Simulation summary

GaIn6P7 (R3m, rhombohedral) (-2.4% biaxial strain parallel to (0001)) was studied in PBE0, where its computed E_gap equals 2.09 eV.
Within DFT (PBE), SrCaAl2O6 (P4/mmm) (+0.75% uniaxial strain along [001]) is found to have a computed E_gap of 0.00 eV.
Within r²SCAN+rVV10, ordered Ta0.5Nb0.5P (P-3m1, trigonal) is found to have a computed E_gap of 0.00 eV.
Within DFT (PBEsol), InAlO3 (R3c, rhombohedral) (+0.75% biaxial strain parallel to (0001)) is found to have a computed E_gap of 2.32 eV.
SnSi11 (C222, orthorhombic) (biaxially strained by +1.6% in the (001) plane, cell otherwise fixed) was studied in GFN1-xTB (tight binding), where its computed E_gap equals 0.00 eV.
Co3Pd (C2/m, monoclinic) (spin polarization neglected) was studied in DFT (PBEsol), where its computed E_gap equals 0.00 eV.
La11Ni4In9 (Cmmm, orthorhombic) (shear strain of +3.38% between the [001] and [010] directions) was studied in revPBE, where its computed E_gap equals 0.00 eV.
Within hybrid DFT (HSE06), In2NP (Cm) (remark: doubtful: the step to a band edge, which was taken from another method's bands, may not hold here) is found to have a computed E_gap of 0.00 eV.
Within rev-vdW-DF2, TaMoTe4 (P-6m2) (+2.4% biaxial strain in the (0001) plane) is found to have a computed E_gap of 0.00 eV.
ordered Cs0.5Li1.5S (P-3m1, trigonal) (-2% biaxial strain parallel to (0001)) was studied in PW91, where its computed E_gap equals 2.71 eV.
ordered InP0.5As0.5 (F-43m, cubic) (-0.8% biaxial strain parallel to (001)) was studied in DFT (PBEsol) (remark: doubtful: the gap is so narrow that the bands may be crossed or inverted), where its computed E_gap equals 0.07 eV.
Mg3Hg3Zn2Se8 (Cmm2) (on the lattice of Cd3Hg3Zn2Se8) was studied in DFT-LDA, where its computed E_gap equals 0.60 eV.